We ran DFT (r2SCAN) on MgHg₃Te₄ (space group #156) and found that its V/N is 35.1 Å³ per atom.
When PdAuIn₂ (space group #123) is calculated with DFT (PBEsol), the V/N is 18.3 Å³ per atom.
When Pb2As2STe4 (space group R3m) is calculated with r2SCAN+rVV10, the V/N is 29.7 Å³ per atom.
When Ca₅Au₂O₈ (space group #139) is calculated with MACE-MPA-0 (machine-learned potential), the V/N is 13.6 Å³ per atom.